Simulation summary

We ran r2SCAN on CaPd3P2 in C2/m and found that its net magnetic moment μ is 0.0 Bohr magnetons per atom.

We ran r2SCAN+U on triclinic NiO15V9 in P-1 (remark: the magnetic order is undecided) and found that its net magnetic moment μ is 0.6 Bohr magnetons per atom.

When Mg2VO3 in P-3m1 is calculated with r2SCAN+U+rVV10, the net magnetic moment μ is 0.0 Bohr magnetons per atom.

When hexagonal ClNa in P63/mmc is calculated with r2SCAN, the net magnetic moment μ is 0.0 Bohr magnetons per atom.

When cubic H8LaMg3 in Pm-3m is calculated with r2SCAN, the net magnetic moment μ is 0.0 Bohr magnetons per atom.

We ran r2SCAN on Ti3GeN2 in P63/mmc and found that its net magnetic moment μ is 0.0 Bohr magnetons per atom.

When orthorhombic AsGaSc2 in Cmcm is calculated with r2SCAN, the net magnetic moment μ is 0.0 Bohr magnetons per atom.

We ran r2SCAN on MoPt2Si3 in Pmc21 and found that its net magnetic moment μ is 0.0 Bohr magnetons per atom.